Compound	Symmetry	Method	Result	observed
Cu(IO3)(OH)	Pnma	HSE06 hybrid DFT	calculated E_g (direct) 4.11 eV	-
patronite vanadium tetrasulfide	C2/c	r2SCAN meta-GGA	calculated E_g (direct) 1.51 eV	band gap = 1.0 eV (approximate)
cesium tin selenide Cs2SnSe3	C2/m	HSE06 hybrid DFT	calculated E_g (direct) 2.80 eV	-
bismuth aluminum selenide BiAl4Se5	Pmm2	HSE06 hybrid DFT	calculated E_g (direct) 2.12 eV	-
Sr2SbAs	P31m	HSE06 hybrid DFT	calculated E_g (direct) 1.21 eV	-
β-Ca3Al2N4	-	DFT (PBE)	calculated E_g (direct) 2.55 eV	-
potassium sodium phosphide K5NaP2	Pmmn	HSE06 hybrid DFT	calculated E_g (direct) 0.88 eV	-
KLu2PS2	R-3m	HSE06 hybrid DFT	calculated E_g (direct) 2.58 eV	-
cesium sodium platinum arsenide CsNaPtAs2	Cmcm	HSE06 hybrid DFT	calculated E_g (direct) 1.18 eV	-
cesium rubidium oxide CsRbO	R3m	HSE06 hybrid DFT	calculated E_g (direct) 2.02 eV; density 3.77 g/cm^3; E_hull (compound itself excluded from the hull) 8 meV/atom	-
sodium silver fluoride Na2AgF6	P21/c	r2SCAN+rVV10	calculated E_g (direct) 0.67 eV	-
(C4N2Cl4)(Cl2)	C2/m	r2SCAN+D4	calculated E_g (direct) 2.80 eV	-
TlBiF6	Fm-3m	HSE06 hybrid DFT	calculated E_g (direct) 2.69 eV	-
Ba2(CN2)Cl2	C2/m	HSE06 hybrid DFT	calculated E_g (direct) 5.38 eV	-
Al4GeO8	C2/m	HSE06 hybrid DFT	calculated E_g (direct) 6.05 eV; density 4.00 g/cm^3; E_hull (compound itself excluded from the hull) 13 meV/atom	Al4GeO8 (phase not stated): density = 3.63 g/cm³
thallium niobium oxide TlNbO4	P2/c	r2SCAN meta-GGA	calculated E_g (direct) 2.76 eV	-